We ran r2SCAN on Ca2Ag4Sn3Ge in Amm2 and found that its density of electronic states g(E) within roughly 0.4 eV on either side of the Fermi level is 0.344 states/eV per atom and its excess enthalpy over a mechanical mixture of I4/mmm CaAg2Ge2 and I4/mmm CaAg2Sn2 is 5.359 meV atom⁻¹.

We ran r2SCAN on Sr2Pd4CuGe3 in P-4m2 and found that its density of electronic states g(E) within roughly 0.4 eV on either side of the Fermi level is 0.503 states/eV per atom.